{"formula": "amorphous TiO2 with 4.1 OH per nm²", "case": "reaction [C2H5O]* + Ru(tmm)(CO)3 → [C2H5O]Ru(tmm)(CO)2* + CO (Ru(tmm)(CO)3 = tricarbonyl(trimethylenemethane)ruthenium) at a full inhibitor layer of ethanol (bound by EtOH + OH* → C2H5O* + H2O; 4.1 per nm²), less one molecule per cell,, 1.46 nm² cell, gas at 10 Pa", "xc": "transition-state theory on r2SCAN+rVV10", "remark": "not checked against measurements; an unconfirmed saddle; one patch of a glass that a learned potential made; with estimated vibrations", "activation energy for reaction out of the adsorbed state from the Arrhenius equation at 250 °C [eV]": 1.59, "log10 of the pre-exponential factor for the reaction from the adsorbed state in s⁻¹ at 250 °C": 12.6, "log10 of the forward rate constant from the adsorbed state (s⁻¹) at 250 °C": -2.7, "base-10 logarithm of the reverse rate coefficient in s⁻¹ at 250 °C": 5.9, "log10 of the reactive sticking coefficient at 250 °C": -15.3}
{"formula": "CHCHCHC/TiSi₂(021) adsorption system (C49 phase, Si outermost layer, axes ordered a < c < b)", "xc": "RPBE//rev-vdW-DF2", "remark": "the same calculation in rev-vdW-DF2 missed its lab check", "formation energy relative to CH₄(g) and H₂(g) [eV]": 5.81}
{"formula": "sinoite (disilicon dinitride oxide)", "case": "pair made of an oxygen-on-nitrogen antisite defect and fluorine replacing oxygen (ON–FO), charge 0, atom: O with 2 Si at 1.65 to 1.66 Å, part of the defect", "xc": "PBEsol ΔSCF on r2SCAN geometries", "remark": "such values missed their lab check", "binding-energy shift of the O 1s photoemission peak from its position in the defect-free material [eV]": 0.51}
{"formula": "gas-phase dissociative ionization e⁻ + CuH(dmap) → CuH⁺ + dmap + 2 e⁻", "case": "dmap: 1-dimethylamino-2-propoxo", "xc": "B2GP-PLYP-D3(BJ)//ωB97X-D3(BJ)", "remark": "not checked against measurements", "thermochemical threshold E_th(0 K) [eV]": 12.32}
{"formula": "gas-phase reaction MoCl4(PMe3)2 + H2 → MoHCl3(PMe3)2 + HCl", "xc": "r2SCAN-D4//PBE0-D3(BJ)", "remark": "not checked against measurements", "298 K reaction enthalpy [kJ mol⁻¹]": 93.8}
{"formula": "tetragonal (P42/nmc) ZrO2 with Y on 6.25% of the cation sites and compensating vacancies on 1.56% of the O sites", "case": "clamped to the polar phase's (111) plane at -1% biaxial strain, in its own lowest orientation, one quasi-random Zr30Y2O63 cell", "xc": "r²SCAN", "remark": "not checked against measurements", "mean high-frequency relative permittivity": 5.01}
{"formula": "HF₂⁻-induced splitting of WO₂(OH)-OWO₂OH (WO₃ model cluster) at its W–O bond under aqueous conditions", "case": "with 3 more explicit water molecules and 1 mol dm⁻³ etchant, entering group attaches to the metal first, not the most favourable route found", "xc": "PBE0-D3(BJ)/SMD//B3LYP-D4", "remark": "this method missed its lab check; the metal has fewer neighbors than in many solids, so may react far more easily than its film; the metal may hold too few waters; ωB97M-V's barriers on metals are below measured ones; forms with a further bridge, which can be much lower, were left out", "overall free-energy barrier ΔG‡ (25 °C, largest climb from the reactants or any earlier minimum) [kJ mol⁻¹]": 40.4}
{"formula": "amorphous SiO₂ with 4.1 × 10¹⁴ F atoms/cm²", "case": "etch step (*O)SiF3 + CHF3(g) → *OCHF2 + SiF4(g) (CHF3 breaking the last Si-O back bond; once the site has reacted with 1 HF), four-coordinate Si site, Si-F = 1.56/1.57/1.57 Å and Si-O = 1.61 Å in the initial state, 1.61 Å bond dissociates, 1.45 nm² periodic cell", "xc": "r2SCAN+rVV10", "remark": "one patch of a glass that a learned potential made; one site of one small amorphous model; the surface is metastable, as it has a lower form", "Si-F distance at the transition state (a bond that the reaction forms) [Å]": 1.67, "O-C distance at the transition state (a bond that the reaction forms) [Å]": 2.34, "fluorine–carbon separation in the transition state for the bond that breaks [Å]": 2.61, "silicon–oxygen separation in the transition state for the bond that breaks [Å]": 1.73}
{"formula": "Ag(100) surface carrying 0.8 adsorbed chlorine atoms per nm², with no termination before adsorption", "case": "removal of one surface atom as AgCl(g), 1.33 nm² supercell", "xc": "RPBE//r2SCAN+rVV10", "remark": "not checked against measurements; an upper bound", "E_rem, lowest value among the sites found, any ligands sourced from the surface [eV]": 2.02}
{"formula": "cubic Cu (copper)", "sg": "Fm3̄m, cubic", "case": "substitutional Sb on the Cu site at the (111) extrinsic stacking fault", "xc": "r²SCAN", "net atomic charge of Sb from Bader analysis, site nearest the fault plane [e]": 0.08, "distance between antimony and its closest atom, for Sb on the site nearest the fault plane [Å]": 2.606, "net atomic charge of Sb from Bader analysis, far from the fault [e]": 0.08, "shortest bond length of Sb in the bulk-like region away from the fault [Å]": 2.607, "ΔV_rel at a site remote from the fault plane [Å^3]": 11.6}
{"formula": "N at the Σ11(113)[11̄0] STGB in bcc Mo", "case": "interstitial, 1.01 solute atoms/nm²", "xc": "LAK + Landauer transport", "remark": "the same calculation in r2SCAN missed its lab check on pure metals' clean boundaries; may not be converged", "excess specific resistance relative to the clean boundary [fΩ m²]": -0.039, "resistance–area product (RA) [fΩ m²]": 0.871, "⟨R⟩, average electron reflection probability [%]": 50.6, "area-normalised Landauer conductance, G/A [×10¹⁵ S/m²]": 0.5808}
{"formula": "solid NiF₂", "sg": "P42/mnm", "case": "etch reaction NiF2(s) + Hacac(g) → NiF(acac)(g) + HF(g)", "xc": "ωB97M-V//r2SCAN+rVV10", "remark": "only r2SCAN+rVV10 has a lab check's verdict", "ΔE_rxn per atom removed (overall reaction) [eV]": 2.66}
{"formula": "baddeleyite-type hafnia", "case": "pair made of hydrogen in an interstitial position and nitrogen replacing oxygen (Hᵢ–N_O), O site type: 3 × Hf at mean 2.08 Å, spin polarization 0 μB at q = +2 and 1 μB at q = +1", "xc": "r²SCAN", "remark": "one charge is never the lowest (negative U); this method missed its lab check", "ε(2+/1+) − E_v [eV]": 0.98, "E_c − ε(2+/1+) [eV]": 3.61}
{"formula": "monoclinic GaAl₇N₈", "sg": "Cm, monoclinic", "case": "molybdenum replacing aluminum (MoAl), ordered-alloy cell, site 4b, N coordination number 4, mean interatomic distance to these N atoms 1.89 Å", "xc": "DD-RSH-CAM", "remark": "less sure for a partly filled d or f shell", "ε(3+/2+) − E_v [eV]": 1.37, "E_c − ε(3+/2+) [eV]": 4.62, "ε(2+/1+) − E_v [eV]": 1.95, "E_c − ε(2+/1+) [eV]": 4.03, "ε(1+/0) − E_v [eV]": 4.18, "E_c − ε(1+/0) [eV]": 1.81}
{"formula": "vacancy-compensated Ca-doped Pca2₁ HfO₂, Ca on 3.12% of cation sites and vacancies on 1.56% of O sites", "case": "in-plane lattice fixed to the polar phase's (001) plane at -2% biaxial strain, most stable orientation of this phase, one Hf₃₁CaO₆₃ special quasirandom structure", "xc": "GGA-PBEsol", "remark": "not checked against measurements", "smallest pseudocubic lattice constant [Å]": 4.921, "middle pseudocubic lattice parameter [Å]": 5.128, "length of the longest pseudocubic cell edge [Å]": 5.254}
{"formula": "diamond cubic silicon", "sg": "Fd3̄m, cubic", "case": "chlorine in an interstitial position (Clᵢ), charge state +1, free-carrier scattering neglected, defect concentration 1 × 10²⁰ cm⁻³", "xc": "PBEsol (partly with r2SCAN force constants) + T-matrix and Boltzmann transport", "remark": "the same calculation in r2SCAN missed its lab check on dopants that give free carriers; from a small supercell, whose images affect the defect strongly; rough, as an atom is too loosely held to be harmonic", "phonon thermal conductivity at 300 K with mean free paths limited to 20 nm by boundary scattering [W/mK]": 12.1, "phonon thermal conductivity at 300 K with mean free paths limited to 100 nm by boundary scattering [W/mK]": 23.0, "phonon thermal conductivity at 300 K with mean free paths limited to 1000 nm by boundary scattering [W/mK]": 39.1}
{"formula": "ferroelectric o-phase (Pca21) ZrO₂ (001) layer between two grounded B-terminated ZrB₂ (0001) contacts", "case": "t = 8 cation planes, ZrB₂ (AlB₂ type) strained to film, abrupt, single-domain, P relative to Fm-3m fluorite, planes numbered along +P", "xc": "r2SCAN+rVV10", "remark": "not checked against measurements", "mean net Bader charge on the cations of cation layer 7 [e]": 2.67, "mean net Bader charge on the cations of cation layer 8 [e]": 2.46}
{"formula": "pristine (0001) facet of α-phase Al₂O₃", "case": "Cl atom (bonded to Al of the surface) of the adsorbed product of the step SiMe3Cl → SiMe3* + Cl*, surface coverage 0.73 nm⁻²", "xc": "PBEsol ΔSCF on r2SCAN+rVV10 geometries", "remark": "not checked against measurements; the product may have lower forms", "Cl 2p3/2 BE shift (ref. Si-bonded Cl in TMCS gas) [eV]": -2.21}
{"formula": "bare Ru(0001)", "case": "reaction Hf(NMe2)4 → C8H23HfN4* + H* (by C-H scission; Hf(NMe2)4 = tetrakis(dimethylamido)hafnium) at a full inhibitor layer of HCOOH (bound by HCOOH → CHO2* + ½ H2; 7.6 per nm²), 1.57 nm² cell, gas at 10 Pa", "xc": "transition-state theory on rev-vdW-DF2//r2SCAN+rVV10", "remark": "not checked against measurements; the inhibitors move aside, over an unknown barrier; with estimated vibrations", "activation energy for reaction out of the adsorbed state from the Arrhenius equation at 250 °C [eV]": 0.97, "log10 of the forward rate constant from the adsorbed state (s⁻¹) at 250 °C": -0.8, "base-10 logarithm of the reverse rate coefficient in s⁻¹ at 250 °C": 4.8, "log10 of the reactive sticking coefficient at 250 °C": -13.3}
{"formula": "conversion of HF and Si(NH₂)(NHSiH₃)₃ to SiH₃(NH₂) and SiF(NH₂)(NHSiH₃)₂ in an aqueous medium", "case": "1 M in pure H2O, no dissociation, no explicit solvent waters", "xc": "DLPNO-CCSD(T)/CBS//B3LYP-D4 plus ωB97M-V/SMD solvation", "remark": "checked against only a few measurements; the continuum hydrates HF too weakly", "reaction free energy at 25 °C [kJ mol⁻¹]": -81.3}
{"formula": "a free-standing (010) film of 6 cation layers cut from polar orthorhombic (Pca21) ZrO2", "case": "polar axis c, with 2 HCl taken up on each face per 27 Å² cell", "xc": "PBEsol on r2SCAN+rVV10 geometries", "remark": "not checked against measurements; sensitive to the arrangement of H", "absolute vacuum-level difference between the two surfaces [eV]": 0.00}
{"formula": "hcp Ru(0001) / B20 RhSi(001) junction", "case": "from bottom to top, interface supercell of 14:4 surface cells, strain no more than 0.5%, close-packed rows 9° off those of the crystal before", "xc": "r²SCAN", "remark": "an idealized interface", "Q_Bader/A of the lower Ru [e/nm²]": -2.1, "net Bader charge per unit area of the upper RhSi [e/nm²]": 2.1}
{"formula": "gaseous GeMe3(OPh)", "xc": "PBE0-D3(BJ)", "dipole moment μ [D]": 2.27, "ε_HOMO [eV]": -6.44, "theoretical frontier orbital energy gap [eV]": 6.11, "zero-point energy (ZPE) [kJ mol⁻¹]": 538.4, "molar entropy under standard conditions of pressure, 298 K [J/(mol K)]": 481, "strongest infrared absorption peak, harmonic wavenumber [1/cm]": 1297}
{"formula": "4H-SiC(0001) surface functionalized with one OH at each top-layer Si site", "case": "F atom (in HF, which has no bond to the surface; bonded to H; accepting an H bond from O, donating an H bond to O) of reacted F2 (split into F (on Si) and HF (with H from the slab, with no bond to the surface)), surface coverage 1.02 nm⁻²", "xc": "PBEsol ΔSCF on r2SCAN+rVV10 geometries", "remark": "an idealized termination; other products may be lower", "F 1s XPS peak position on a binding-energy scale zeroed at the adsorbate-free surface's vacuum level and calibrated with one measured line [eV]": 690.57}
{"formula": "gas-phase dissociative electron attachment e⁻ + AlMeCl → AlCl⁻ + CH3", "xc": "PBE0-D3(BJ)//ωB97X-D3(BJ)", "remark": "not checked against measurements", "thermochemical threshold E_th(0 K) [eV]": 1.29}
{"formula": "SiN* + * → N* + Si* on Al-terminated RuAl(100), with * a surface site", "xc": "rev-vdW-DF2", "remark": "this method missed its lab check", "energy barrier for the surface reaction from the adsorbed initial state [eV]": 1.29}
{"formula": "wurtzite-type Al₀.₆₇Sc₀.₃₃N(0001) capacitor with Ti-terminated TiN(111) electrodes at zero bias", "case": "8 cation planes thick, ordered alloy with zigzag chains of the rarer cation, rock-salt TiN strained to fit the film, abrupt single-domain model, with 1 N added for each outermost cation at its top interface", "xc": "LDA on r2SCAN+rVV10 geometries", "remark": "not checked against measurements; the electrode is strained by up to 5.6%; an electrode reconstructed; such voltages were far off in lab checks, mostly with the wrong sign", "built-in bias V_bi (TE minus BE electron barrier, D = 0) [V]": 0.84}
{"formula": "fourth transition state in the aqueous cleavage of the Si-N bond of Si(NH2)3-NHSiF3 (a cluster model of silicon nitride) by acid hydrolysis with H3O⁺", "case": "3 further explicit waters, etchant at 1 mol/L, associative path; at this point: 3 H transfers", "xc": "B3LYP-D4/C-PCM", "r(Si–N_leaving) [Å]": 1.823, "modulus of the imaginary frequency ω_i [1/cm]": 357}
{"formula": "surface reaction NbI₅* + SiI₃* ⟶ NbI₄* + SiI₄* on the Si-terminated NbSi₂(101̄2) slab", "xc": "harmonic transition-state theory on optB88-vdW//rev-vdW-DF2", "remark": "the same calculation in rev-vdW-DF2 missed its lab check on barriers; close to its periodic image, so may depend on the cell's size; further bonds break past the saddle", "log10(k_f/s⁻¹) at 200 °C, per site at unit coverages": 7.2, "log10(k_f/s⁻¹) at 300 °C, per site at unit coverages": 8.2, "log10(k_f/s⁻¹) at 400 °C, per site at unit coverages": 8.9}
{"formula": "amorphous phase of In-Ga-Zn-O with 1:1:4 cation stoichiometry", "case": "Zn atom (bonded to 4 O at 1.94 to 2.09 Å) (the lower in coupling of 2 such), undefected host, quenched structure no. 3", "xc": "LAK on r2SCAN geometries", "remark": "such values missed their lab check; a learned potential made the glass", "C_Q(⁶⁷Zn) [MHz]": 17.8}
{"formula": "orthorhombic ScRuSi", "case": "r2SCAN-relaxed structure, b < a < c", "xc": "r2SCAN+SOC", "average carrier speed at the Fermi level [×10⁵ m/s]": 2.86}
{"formula": "reaction Ti(CH3NCH2)(N(CH3)2)* → Ti(N(CH3)2)* + CH3NCH2* on Al-terminated γ-TiAl(110)", "xc": "r2SCAN+rVV10//rev-vdW-DF2", "remark": "this method puts whole depositions too far uphill; the energy of spin polarization is rev-vdW-DF2's; the slab's lower magnetic state isn't used", "reaction energy at infinite separation of the adsorbed species [eV]": 1.22}